InSe3 (P1), Sb on Se's site, site 1a at 0.98 0.73 0.35 / r²SCAN+rVV10 with HSE06 band edges (remark: further charges may be stable) / transition level above valence band (+1/-1) 0.65 eV / transition level below conduction band (+1/-1) 0.76 eV